Computed values

α-quartz silicon(IV) oxide, tin–magnesium complex (Sn_Si–Mg_Si), charge -1, spin 1/2, about C1 symmetry, nucleus: O with 2 Si at 1.61 to 1.63 Å, 4.64 Å from the atom with the most spin / r2SCAN on HSE06 geometries (remark: HSE06, which gave the structure, may spread the hole too far; in a test radical the isotropic part was over 25% off the all-electron value) / ¹⁷O hyperfine coupling (A_xx + A_yy + A_zz)/3 -2.96 MHz / uniaxial hyperfine constant b of the oxygen-17 nucleus (A∥ = a + 2b) -4.90 MHz
Cu in Fm-3m, cleavage through a sheet of interstitial B in the (100) plane, 3.92 B per nm² or 1 per 4 primitive cells of the plane, neutral cell, cut between atomic planes 1.79 Å apart / PBEsol on rescaled r2SCAN geometries (remark: not checked against measurements) / E_seg per B atom (bulk → relaxed cleavage surface, negative values weaken cohesion) -0.81 eV / relative shift of the relaxed separation work from the pure-crystal value -14.1 % / Griffith work of fracture after relaxation (both fracture surfaces together) 3.13 J m-2
adsorbate-free wurtzite-type ZnO(10-10), C atom (in C2H6N; bonded to 3 H and N; one of 2 alike) of the adsorbed product of the step SiH(NMe2)3 → SiH(NMe2)2* + NMe2*, adsorbate coverage of 0.75 per nm² / PBEsol ΔSCF on r2SCAN+rVV10 geometries (remark: not checked against measurements; the product may have lower forms) / ΔE_B(C 1s) relative to gas-phase 3DMAS (C bound to 3 H and N) -0.99 eV
cleavage of CH3C(CH2)NC(CH2)NC(CH2)CH3* into CH3C(CH)NC(CH2)NC(CH2)CH3* and H* on Al/Cu-terminated η2-CuAl(001) (setting with b shortest and a longest) / RPBE//rev-vdW-DF2 / activation barrier relative to the adsorbed reactant 1.15 eV
wet-etch step in which aqueous HF2⁻ breaks the Ta-O bond of the Ta2O5 cluster model TaO(OH)2-OTaO(OH)2, explicit solvation by 4 further H2O, 1 mol dm⁻³ etchant, mechanism in which the metal first coordinates the new ligand / LC-ωPBE-D3(BJ)/SMD//B3LYP-D4 (remark: this method missed its lab check; the metal has fewer neighbors than in many solids, so may react far more easily than its film; the metal may hold too few waters; ωB97M-V's barriers on metals are below measured ones; forms with a further bridge, which can be much lower, were left out) / activation free energy at 25 °C (largest rise from the reactants or any earlier minimum) 58.1 kJ mol⁻¹ / lg(k/s⁻¹) per bond from Eyring theory at 25 °C and c(etchant) = 1 mol/L 2.6
β-ZrF4(-111), ligand transfer F* + Al(C2H5)3 → C2H5* + AlF(C2H5)2, which hands C2H5 to a top Zr atom (originally bonded to 6 F), 1.80 nm² cell / r2SCAN+rVV10 / change in zero-point energy from the adsorbed state to the transition state -0.02 eV / zero-point energy correction to the transition-state energy, relative to the separated reactants 0.01 eV / zero-point energy correction to the pre-reaction adsorption energy 0.03 eV / ΔZPE of reaction (separated reactants → separated products) 0.00 eV
the reaction Al(Me-amd)(C2H5)2* → Al(C2H5)2* + Me-amd* on Al-terminated Ni2Al3(10-11), Me-amd: N,N'-dimethylacetamidinate / rev-vdW-DF2 / length of the breaking Al-N bond in the transition state 3.27 Å / magnitude of the TS imaginary frequency with the slab atoms held fixed 57 cm⁻¹ / zero-point energy correction to the forward activation energy -0.06 eV
cubic elemental tantalum in Im-3m, no. 229, Ta-site Bi impurity at the mixed dislocation (b = 1/2⟨111⟩, character angle 71°), b = 1/2⟨111⟩, ξ ∥ ⟨111⟩, (110) glide plane, defect repeated periodically every 8.5 Å along the line / DFT-PBEsol / nearest-neighbor distance of Bi at the dislocation core 2.91 Å / Löwdin Q(Bi), core site -0.06 e / distance of the lowest-energy site from the dislocation core centre 2.4 Å / excess Voronoi volume of its most stable site in the clean dislocation core 9.8 %
reaction TaHCp2* → TaCp2* + H* on N-terminated ε-TaN(10-11) / harmonic transition-state theory on optB88-vdW//rev-vdW-DF2 (remark: the same calculation in rev-vdW-DF2 missed its lab check on barriers; an adsorbate's ring lies on the surface, and has nearly left its metal) / log₁₀ of the forward rate constant k_f (s⁻¹) at 200 °C 8.5 / log₁₀ of the forward rate constant k_f (s⁻¹) at 300 °C 9.4 / log₁₀ of the forward rate constant k_f (s⁻¹) at 400 °C 10.0
amorphous In-Ga-Zn oxide (In:Ga:Zn = 2:1:3), H atom (of a hydroxyl; nearest O at 0.993 and 1.76 Å; its O has In at 2.16 Å (which has 6 O), Zn at 2.21 Å (5 O), In at 2.27 Å (6 O)) at interstitial H (charge -1; as a hydroxyl; nearest metals Zn at 2.4 Å, Ga at 2.4 Å, In at 2.6 Å, In at 2.8 Å and Zn at 3.0 Å) / DFT-r2SCAN (remark: such values missed their lab check, which had only other elements; a learned potential made the glass; metals trap two of the electrons, and in HSE06 such forms are almost never as stable as charge +1) / C_Q(²H) 0.210 MHz / quadrupolar asymmetry parameter η_Q 0.06
the reaction AlH(CH3O)* → AlH* + CH3O* on Al-terminated D023-ZrAl3(110) / harmonic transition-state theory on rev-vdW-DF2 (remark: this method missed its lab check on barriers) / log₁₀ of the forward rate constant k_f (s⁻¹) at 200 °C 6.2 / log₁₀ of the forward rate constant k_f (s⁻¹) at 300 °C 7.2 / log₁₀ of the forward rate constant k_f (s⁻¹) at 400 °C 8.0 / common logarithm of the rate constant of the back reaction in s⁻¹ per site, at 300 °C and unit coverages 8.5
attack by two HF(aq) on the SiN_x model cluster Si(NH2)(OH)2-NHSiH3 with rupture of the Si–N bond, with 3 extra water molecules treated explicitly, 1 mol L⁻¹ preassembled etchant, via an associative pathway / r2SCAN-D4/SMD//B3LYP-D4 (remark: this method missed its lab check; the change with temperature is unreliable; probably overstates the barrier, as another protonated group would leave first; ωB97M-V's Si-N barriers are far below those from measured etch rates) / common logarithm of the transition-state theory (TST) rate per bond per second with 1 molar pre-associated etchant at 80 °C 9.3
bare h-La2O3(0001), C atom (in C5H7O2; bonded to H and 2 C) of reacted acetylacetone (enol) (split into C5H7O2 (on La) and H (on O)), adsorbate coverage of 0.83 per nm² / r2SCAN ΔSCF on r2SCAN+rVV10 geometries (remark: not checked against measurements; other products may be lower) / initial-state part of the C 1s shift (relative to C bonded to H and 2 C in gaseous Hacac) 0.21 eV
ruthenium incorporated at one Al lattice site 5.7 Å beneath the NiAl(100) surface (Al-terminated) / rev-vdW-DF2 (remark: this method missed its lab check on pure metals; the clean slab may be magnetic) / energy to replace one aluminum atom with ruthenium using the elemental solids as reservoirs 2.08 eV
monoclinic HfO2 in P21/c, La on Hf's site next to interstitial Cu, net spin 1 μB at charge +1 and 0 μB at charge 0 / DFT-HSE06 (remark: one vibration describes it poorly; such values missed their lab check) / Huang–Rhys factor S for relaxation in charge state +1 from the geometry of charge state 0 71 / effective phonon frequency ħΩ for charge state +1 in the +1/0 configuration coordinate diagram 23 meV / Huang–Rhys factor S for relaxation in charge state 0 from the geometry of charge state +1 69 / effective phonon frequency ħΩ for charge state 0 in the +1/0 configuration coordinate diagram 18 meV / free-to-bound emission linewidth at 0 K (electron capture in charge state +1) 0.44 eV
(111) face of bare gold, ordered monolayer of the phosphonic acid C12H11O3P (R-PO(OH)2 → RPO3H* + ½ H2, R = biphenyl-4-yl) / BEEF-vdW on rev-vdW-DF2 geometries (remark: this kind of calculation missed its lab check; without the herringbone reconstruction) / energetically most favorable coverage on a per-molecule basis (out of 3.43, 3.92 and 4.58) 3.43 molecules/nm²
MoSSe (Se-Mo-S upward) atop MoSSe (S-Mo-Se upward), AbA AbA stacked, 2 GPa out-of-plane compression, bottom-to-top site notation, anions capitalized / DFT (LDA) (remark: not checked against measurements) / enthalpy relative to AbA BcB stacking 137.24 meV per unit cell / interlayer gap Δz between the interfacial atomic planes 3.539 Å
amorphous In-Ga-Zn oxide (In:Ga:Zn = 2:3:1), In atom (bonded to 6 O at 2.13 to 2.27 Å), defect-free, quenched sample 5 / HSE06 on r2SCAN geometries (remark: such values missed their lab check, which had only other elements; a learned potential made the glass) / ¹¹⁵In quadrupolar coupling constant C_Q -95 MHz
a single Cu adatom at an A step (with a square microfacet) of Pd(111) / transition-state theory on PBEsol (remark: the same calculation in r2SCAN+rVV10 missed its lab check on barriers) / interlayer mass-transport rate per path, hopping mechanism, downward, at 25 °C 3500 s⁻¹ / interlayer mass-transport rate per path, hopping mechanism, downward, at 100 °C 210000 s⁻¹ / interlayer mass-transport rate per path, hopping mechanism, downward, at 250 °C 2.2e+07 s⁻¹ / interlayer mass-transport rate per path, hopping mechanism, downward, at 400 °C 3e+08 s⁻¹
clean In2O3(111) (bixbyite, space group Ia-3), N atom (bonded to 2 C and Hf; one of 2 alike) of intact adsorbed Hf(NMe2)4, adsorbate coverage of 0.56 per nm² / r2SCAN on r2SCAN+rVV10 geometries / N Bader charge (ground state) -1.27 e / Bader atomic charge q(N) in the core-hole final state, hole charge counted -1.19 e / increase in the adsorbate's Bader electron population with the core hole (an overestimate of the charge transfer) 0.19 / spread of the N 1s initial-state shifts across like atoms (highest minus lowest) 0.16 eV
SiH2I2(ads) on Si-terminated t-WSi2(112) (F precoverage = 14.5 nm⁻²), surface cell area 1.24 nm² / rev-vdW-DF2 (remark: the surface itself rearranges; the layer rearranges into a lower form than its reference; may include a further rebuilding of the surface) / adsorbate I–Si bond length 2.44 Å / r_max(Si–H), adsorbate-internal bonds 1.50 Å
m-zirconium oxide, tantalum–calcium complex (Ta_Zr–Ca_Zr), charge 0, spin 1/2, about C1 symmetry, nucleus: O with 3 Zr at 2.04 to 2.18 Å, 2.8 Å from the atom with the most spin / DFT-HSE06 (remark: this charge is never the stable one) / ¹⁷O hyperfine coupling (A_xx + A_yy + A_zz)/3 -7.00 MHz / uniaxial hyperfine constant b of the oxygen-17 nucleus (A∥ = a + 2b) -7.26 MHz / ¹⁷O quadrupolar coupling constant C_Q -1.05 MHz / electric field gradient asymmetry parameter 0.48 / Voronoi spin population of the atom 0.041 electrons / PAW-sphere s spin population of the atom 0.001 electrons
rhombohedral yttrium oxide fluoride, beryllium incorporated on the yttrium sublattice, chemical potentials referenced to the elemental phases / rev-vdW-DF2 with HSE06 band edges (remark: not checked against measurements) / energy of defect formation with the Fermi level at the gap centre 4.97 eV / equilibrium charge state for a mid-gap Fermi level -1 e
oxidative-addition intermediate for Ru(CH2CHCH2)2(g) + SiH2Cl2(g) → Ru(CH2CHCH2)2(SiH2Cl)Cl(g), 2S+1 = 1, both reactant-side and product-side bonds present / ωB97X-D3(BJ) / S − S(separated reactants) at 298 K and 1 bar -181.3 J/(mol K) / r(Ru–H) for the extra bond linking the two reactants 1.65 Å / MBO of the extra Ru–H bond between the two reactants 0.49 / Hirshfeld group charge Q of the atoms originating from the first reactant 0.11 e
Br adsorbed on clean Ru(10-10), coverage 6.5 nm⁻², removal of one surface atom as RuBr3(g), 0.92 nm² surface cell / rev-vdW-DF2//r2SCAN+rVV10 (remark: not checked against measurements; an upper bound; its electronic state is in doubt; r2SCAN+rVV10's magnetism here may be an artefact) / removal energy at the easiest site found, with any ligands taken from the surface 8.39 eV
Si-Si bond-breaking attack of HF2⁻(aq) on the Si(OH)3-SiH(SiH3)2 cluster model of silicon, 1 M etchant, 3 more waters treated explicitly, associative channel / LC-ωPBE-D3(BJ)/SMD//B3LYP-D4 (remark: this method missed its lab check) / complexation free energy at 25 °C (reactant complex minus separated reactants) 12.9 kJ mol⁻¹ / activation free energy from the separated reactants to the first transition state (Si–F bond formation) at 25 °C 50.8 kJ mol⁻¹ / G_rel of the 1st intermediate (adduct, T = 25 °C, referenced to separated reactants) 30.3 kJ mol⁻¹ / Gibbs free energy of TS2 (Si–Si bond cleavage) relative to the separated reactants at 25 °C 68.1 kJ mol⁻¹ / second-intermediate free energy referenced to the free reactants (bond broken, entering group bonded to the centre, 25 °C) 31.5 kJ mol⁻¹ / Gibbs free energy change at 25 °C from the isolated reactants to the third transition state (transfer of hydrogen) 41.5 kJ mol⁻¹
dissociation of adsorbed Si2H6 into 2 adsorbed SiH3 on Mo(110) at a Br precoverage of 3.6 nm⁻², surface cell area 1.12 nm² / r2SCAN+rVV10//rev-vdW-DF2 (remark: not checked against measurements; an adsorbate has partly split; it may split as it lands; an adsorbed state may be short-lived) / ΔE of reaction with adsorbates at infinite separation -0.38 eV
hexagonal pentatitanium trisilicide in P63/mcm, no. 193, Cl bound to the Si vacancy, Cl coordinated by 9 Ti and 2 Si / RPBE on rescaled r2SCAN geometries (remark: not checked against measurements) / ZPE-uncorrected E_bind(Cl_i–vacancy) with attraction taken as positive 0.80 eV / Cl–vacancy binding energy (relative to interstitial Cl, positive for attraction, with r2SCAN ZPE correction) 0.81 eV
4H-carborundum, boron–aluminum complex (B_Si–Al_Si), 4H polytype, charge 0, on the Si site with 4 C at 1.88 to 1.89 Å and the Si site with 4 C at 1.89 to 1.90 Å, atom: B with 3 C at 1.60 to 1.66 Å, part of the defect / r2SCAN ΔSCF (remark: such values missed their lab check, which had only other elements) / initial-state B 1s binding-energy shift with respect to the B_Si defect with charge -1 0.63 eV
α-aluminium oxide in R-3c, no. 167, vacancy–gallium complex (V_O–Ga_Al), spin magnetic moments of 0 and 1 μB in charge states +2 and +1, respectively, metastable in charge state +1 / DFT-r2SCAN (remark: one charge is never the lowest (negative U); such energies were too low in their lab check) / vertical transition energy for radiative electron capture, initial charge state +2 3.04 eV / vertical optical ionization energy, electron to the conduction band, initial charge state +1 6.00 eV / classical (Franck-Condon) emission energy for radiative hole capture at charge +1 1.15 eV / vertical hole photoionization energy of the defect in charge state +2 4.11 eV
amorphous In-Ga-Zn-O (In:Ga:Zn = 4:1:1), O atom (neighbours Zn at 1.91 Å (which has 4 O), In at 2.07 Å (5 O), In at 2.15 Å (4 O); 3.46 Å from the defect) at an O vacancy (charge 0; the missing O was bonded to 3 In and 1 Zn; nearest metals In at 1.9 Å, In at 2.2 Å, Zn at 2.5 Å, In at 2.6 Å and Ga at 3.2 Å) / DFT-r2SCAN (remark: such values missed their lab check; a learned potential made the glass) / C_Q (e²qQ/h) of ¹⁷O 4.86 MHz / quadrupolar asymmetry parameter η_Q 0.33
scandium-doped HfO2 in the polar Pca2_1 phase, Sc on 6.25% of cation sites with compensating V_O on 1.56% of O sites, +2% biaxially strained (111) film, disorder represented by a single Hf30Sc2O63 SQS, concerted polarization flip via Pbcm as the oxygens pass between cations from one side of their plane to the other / DFT-PBEsol (remark: not checked against measurements) / ferroelectric switching barrier 173.9 meV per formula unit / ΔE(reversed − initial), same dopant site occupancy -3.7 meV per formula unit / spontaneous polarization P_s (half the switched charge along c) 70.1 μC/cm²